First-principles data

At the HSE03+SOC level, the (110) surface of Mg2AuSn (P4/mmm) (9.2 Å film) (remark: doubtful) shows a mean density of states in a window of roughly ±0.2 eV centred on E_F of 0.339 states/eV per atom. At the DFT (PBEsol) level, Bi substituting for Sb (8-fold site) in Zr5Sb4 (P63/mcm) (1 in 16) shows a mean density of states in a window of roughly ±0.4 eV centred on E_F of 0.602 states/eV per atom. At the DFT (PBEsol) level, a (110) film of LaY3In2 (about 9 Å thick ({10-10} on the underlying hexagonal axes)) shows a unit cell dimension a of 6.662 Å, a b lattice parameter of 10.85 Å, a mean nearest-neighbour distance of 3.080 Å and a distance between the outermost atomic planes of 7.664 Å. According to r2SCAN meta-GGA, Si substituting for Ga in ZrCu2Ga (Fm-3m) (1 in 8) has a unit cell dimension a of 6.172 Å, a mean dopant-site bond length (CN = 8) of 2.642 Å and a lattice volume change on a per-atom basis of -0.436 %. At the SOGGA level, Heusler TiPd2Al (Fm-3m) (remark: doubtful: it includes the strain energy of another functional's geometry) shows a formation energy from the elements of -0.76 eV atom⁻¹. At the SevenNet-0 (machine-learned potential) level, the (010) facet of orthorhombic FePd6Au5 (No. 65) (17.9 Å film) shows a specific surface energy of 1.05 J m⁻². According to SevenNet-0 (machine-learned potential), tetragonal NbVMn2 (No. 123) has a c44 of 3.44 GPa, a Poisson's ratio from the Hill-averaged bulk and shear moduli of 0.455, a v_L (polycrystal) of 5.427 km/s, a polycrystalline shear wave velocity of 1.556 km/s and a θ_D from elastic constants of 225.1 K. At the DFT (PBEsol) level, the (001) facet of triclinic Au2Cu13 (No. 2) (11.0 Å film) shows a mean density of states in a window of roughly ±0.2 eV centred on E_F of 0.325 states/eV per atom. According to DFT (PBEsol), orthorhombic ordered BaCoSi0.5Ge0.5 (No. 74) has a mean Ge–neighbor distance (4 nearest neighbors) of 2.322 Å. At the r2SCAN+rVV10 level, orthorhombic WCrO4 (No. 65) (remark: not the ground state) shows a mean density of states in a window of roughly ±0.4 eV centred on E_F of 0.198 states/eV per atom, a spin polarization near the Fermi level of 20.01 % and a maximum local spin moment of 2.560 μ_B. At the HSE06 hybrid DFT level, the (110) facet of monoclinic Nb4W3Mo4 (No. 12) (8.9 Å film) shows a mean density of states in a window of roughly ±0.2 eV centred on E_F of 0.582 states/eV per atom. At the r2SCAN meta-GGA level, a sheet of Pt4S3Se5 (remark: doubtful) shows an ionization potential (IP) of 5.88 eV.